Simulation summary

hexagonal CsMnBr3 (cesium manganese tribromide) (P6_3/mmc) | optB88-vdW | bulk modulus: 18 GPa
chalcopyrite AgGaSe2 (I-42d) | vdW-DF2 | bulk modulus: 40 GPa; vs experiment: bulk modulus = 59.8 GPa (chalcopyrite)